Computed values

When Ba2SrHf2TiO9 (Cmmm) is calculated with GGA-PBE, the average bond length from Hf to its 6 closest atoms is 2.094 Å.
When the (10-10) surface of NbC (P63/mmc) (10.8 Å film) is calculated with PET-MAD-S 1.6 (machine-learned potential), the specific surface energy is 2.8 J m⁻². As measured, NbC (Fm-3m) has a mean surface energy of 2.35 J/m².